1. sublimation 1/2 Au2(C10H17N2)2(s) → AuC10H17N2(g) (C10H17N2 has SMILES CC1(C)CC2CC(C)(C)[N-]C2=N1), crystalline molecular solid, Pbca phase, Z = 4 per primitive cell: r2SCAN+rVV10//rev-vdW-DF2 (remark: the same calculation in rev-vdW-DF2 missed its lab check on differences between like compounds) vibrationless sublimation energy Δ<sub>sub</sub>E at 0 K 370.1 kJ/mol, heat of sublimation at 298 K (approximated as static energy − 2RT) 365.1 kJ/mol
2. sublimation In2(C2H7N2)2(Me)4(s) → In2(C2H7N2)2(Me)4(g) (C2H7N2 has SMILES CN(C)[NH-]), molecular crystal (hypothetical), prototype: Ga analogue, space group: P-1, f.u. per primitive cell: 1: r2SCAN+rVV10//rev-vdW-DF2 (remark: the same calculation in rev-vdW-DF2 missed its lab check on differences between like compounds; the real compound may be bridged, and far less volatile) vibrationless sublimation energy Δ<sub>sub</sub>E at 0 K 110.3 kJ/mol, ΔH<sub>sub</sub>(298 K) 104.3 kJ/mol